DFT results

formula & system & theory & remark & result \\
\hline
gas-phase reaction MoO2Br2 + Si(NH2)3 → MoOBr2 + Si(O)(NH2)3 & second reactant: a molecular model of a K centre, which is a threefold Si with an unpaired electron; surface modeled: silicon nitride & ωB97M-V//ωB97X-D3(BJ) & not checked against measurements; the pair has a much lower bound form, so the molecule may stay on the site instead & reaction enthalpy at 298 K 43.8 kJ/mol; Gibbs energy of reaction at 100 °C and 1 bar 36.4 kJ/mol; Gibbs energy of reaction at 200 °C and 1 bar 34.4 kJ/mol; Gibbs energy of reaction at 300 °C and 1 bar 32.5 kJ/mol; Gibbs energy of reaction at 400 °C and 1 bar 30.6 kJ/mol \\
interstitial Ag atom in organosilicate glass (SiCOH) with 25% CH$_{2}$ bridges & charge 0, mean over cells & HSE06 on r²SCAN geometries & not checked against measurements; the glass is a bond-switching model & barrier to migrate 10 Å from its lowest site 0.43 eV \\
amorphous In-Ga-Zn-O (In:Ga:Zn = 2:1:2) & defect-free & r²SCAN ΔSCF & such values missed their lab check; a learned potential made the glass & change in the mean binding-energy difference O 1s less In 3d (relative to crystalline In2O3, highest of 7 quenched samples) 0.15 eV; scatter (1σ) of the change in the mean binding-energy difference O 1s less In 3d (over 7 quenched samples) 0.05 eV; change in the mean binding-energy difference O 1s less Zn 2p (relative to crystalline ZnO, mean over 7 quenched samples) -0.40 eV; change in the mean binding-energy difference O 1s less Zn 2p (relative to crystalline ZnO, lowest of 7 quenched samples) -0.49 eV; change in the mean binding-energy difference O 1s less Zn 2p (relative to crystalline ZnO, highest of 7 quenched samples) -0.32 eV; scatter (1σ) of the change in the mean binding-energy difference O 1s less Zn 2p (over 7 quenched samples) 0.06 eV \\
the gas-phase protolysis TaH2I3 + H2 → TaH3I2 + HI & - & PBE0-D3(BJ)//ωB97X-D3(BJ) & the same calculation in ωB97M-V missed its lab check on transition metals' reaction enthalpies & reaction enthalpy at 298 K 145.6 kJ/mol \\